Simulation summary

Q: What does vdW-DF-cx give for simple cubic Bi [Pm-3m] (remark: doubtful)?
A: The mean Fermi velocity is 16.71 10⁵ m/s.

Q: What does LDA give for GeSe [F-43m]?
A: The density of states within about 0.2 eV of the Fermi level is 0.221 states/eV per atom, the mean Fermi velocity is 3.828 10⁵ m/s and the energy relative to the Pnma structure is 362.9 meV/atom.

Task: estimate the PBE result for Ta₃Ir₂Co₆Al [No. 8] (under 3 GPa).
Answer: density of states within about 0.4 eV of the Fermi level 1.098 states/eV per atom

Q: What does LDA give for In₃Al₃PAs₅ [No. 8] (-1.5% [001] uniaxial strain)?
A: The hole mass (harmonic mean over directions) is 0.125 m_e.

Task: estimate the PBEsol result for BaSrIrO₄ [No. 107] ((001) in-plane biaxial strain of +1.2%).
Answer: density of states within about 0.2 eV of the Fermi level 0.546 states/eV per atom, energy relative to the unstrained cell 4.017 meV/atom and mean in-plane stress, positive in tension 3.730 GPa

Task: estimate the LDA result for BiGe₂InTe₅ [No. 156].
Answer: formation energy -0.16 eV/atom

Q: What does PW91 give for Mn₂PtNi₅ [No. 65]?
A: The density of states within about 0.2 eV of the Fermi level is 0.898 states/eV per atom, the spin polarisation near the Fermi level is 5.46 % and the largest spin moment on one atom is 3.331 μB.

Task: estimate the PBEsol result for CdMnSSe [No. 8] (+3.6% shear, axes [010] and [001]).
Answer: magnetic moment 0.00 μB/atom

Q: What does PBE give for alpha-Zn₃V₂O₈ (+2.4% (100) biaxial strain, out-of-plane dimension fixed) (remark: doubtful)?
A: The hole mass (harmonic mean over directions) is 1.603 m_e.

Q: What does PBE give for Cu₂CoSiO₄ [No. 121] (remark: doubtful)?
A: The density of states within about 0.2 eV of the Fermi level is 0.146 states/eV per atom and the spin polarisation near the Fermi level is -86.57 %.

Q: What does PBEsol give for HfSiC₂ [No. 160]?
A: The density is 7.384 g/cm³, the mean distance to the nearest neighbour is 1.964 Å, the lattice constant a is 3.281 Å, the lattice constant c is 16.68 Å and the mean distance from the Hf site to its 4 nearest neighbours is 2.121 Å.

Q: What does r2SCAN+D3(BJ) give for WMo2ReS8 [Cm] (-4.5% uniaxial strain along [010])?
A: The volume is 17.4 Å³/atom.

Task: estimate the PET-MAD-S 1.6 (machine-learned potential) result for Al6Se7 [P21/m].
Answer: formation energy -0.74 eV/atom

Task: estimate the PBE+D3 result for Al₂SSe₂ [No. 156] (under 3 GPa).
Answer: volume 19.5 Å³/atom

Q: What does TPSS give for Ca₂Ge [No. 194] (under 2 GPa)?
A: The density of states within about 0.2 eV of the Fermi level is 0.079 states/eV per atom.

Q: What does BLYP give for NiS [No. 225]?
A: The density of states at the Fermi level is 0.781 states/eV per atom and the mean Fermi velocity is 6.156 10⁵ m/s.

Q: What does MACE-MPA-0+D3(BJ) (machine-learned potential) give for NdOI [No. 129] (under 2 GPa)?
A: The volume is 23.1 Å³/atom.

Q: What does LDA give for Nb₂O₅ [No. 139] (remark: doubtful: it includes the strain energy of another functional's geometry)?
A: The formation energy is -2.87 eV/atom.
In the lab, Nb2O5 (phase not stated) shows a formation enthalpy of -1940 kJ/mol (298 K).

Task: estimate the PET-OMAD-S (machine-learned potential) result for Ta₄WMoC₆ [No. 156].
Answer: volume 10.7 Å³/atom

Task: estimate the r²SCAN result for ZrWN₂ [No. 187] (remark: doubtful: it includes the strain energy of another functional's geometry).
Answer: formation energy -0.89 eV/atom

Task: estimate the BLYP result for MnSnCl6 [R3] (+2% biaxial strain in the (0001) plane).
Answer: calculated band gap 1.08 eV

Task: estimate the HSE06 result for NaYF4 [R-3m] (+1.5% uniaxial strain along [0001]).
Answer: calculated band gap 8.81 eV

Q: What does PBEsol give for Cd3Zn2S3Se2 [R3m] (-3% uniaxial strain along [1-100])?
A: The hole mass (harmonic mean over directions) is 0.244 m_e, the energy relative to the unstrained cell is 4.139 meV/atom and the uniaxial stress, positive in tension is -1.691 GPa.

Q: What does r2SCAN+rVV10 give for NaCaLaI₆ [No. 149]?
A: The hole mass (harmonic mean over directions) is 0.887 m_e.